Calculated properties

| Formula | Space group | Theory | Result |
|---|---|---|---|
| monoclinic Bi2WO6 | C2/m | PBEsol | average nearest-neighbor distance around Bi (CN = 6) 2.420 Å |
| monoclinic AlBiTaNbO8 | P2 | r2SCAN | average nearest-neighbor distance around Bi (CN = 6) 2.298 Å; average nearest-neighbor distance around Al (CN = 6) 1.986 Å |